VASP (PBEsol, Makov-Payne) run on F (CN = 3) next to Y in HfO₂ (t = 5 nm) on a SiO₂ IL (t_IL = 1 nm, dipole = +0.2 V) finished: binding energy = 0.518 eV, log10 of the threshold drift in mV = 0.496, log10 of the gate leakage in A/cm² = -4.89, log10 of the telegraph noise in µV = 2.56